pristine In₀.₅Ga₀.₅As(110), N atom (bonded to 3 H, and to Ga of the surface) of intact adsorbed NH3, adsorbed at a surface density of 0.69 × 10¹⁴ per cm² by r2SCAN+rVV10 (remark: the alloy is an ordered stand-in) -> nitrogen–hydrogen bond length 1.02 Å, length of the N-Ga bond to the substrate 2.10 Å, vertical position with respect to the top non-H surface atom prior to adsorption 1.0 Å
pristine tantalum (110) substrate, N atom (in NH; bonded to H, and to 4 Ta of the surface) of the adsorbed product of the step NH2* → NH* + H* (earlier: NH2 is adsorbed alone), adsorbed at a surface density of 0.81 × 10¹⁴ per cm² by r2SCAN+rVV10 (remark: the product may have lower forms) -> nitrogen–hydrogen bond length 1.02 Å, d_min(N_ads–Ta_surf) 2.07 Å, length of the longest bond from nitrogen to surface tantalum 2.64 Å, vertical position with respect to the top non-H surface atom prior to adsorption 1.2 Å
β-Si₃N₄(0001) surface with 6.0 NH₂ and 6.0 NH groups per nm², N atom (in C6H18N3Zr; bonded to 2 H and Zr; accepting an H bond from N) of the adsorbed product of the step N-Zr(NEtMe)3* + NH3 → N-Zr(NH2)(NEtMe)2* + HNEtMe (earlier: Zr(NEtMe)4 binds at N-H and loses NEtMe as HNEtMe), adsorbed at a surface density of 0.67 × 10¹⁴ per cm² by r2SCAN+rVV10 (remark: the product may have lower forms) -> nitrogen–hydrogen bond length 1.01 Å, nitrogen–zirconium bond length 2.13 Å, H···A hydrogen-bond length (accepted from N) 2.07 Å, vertical position with respect to the top non-H surface atom prior to adsorption 2.2 Å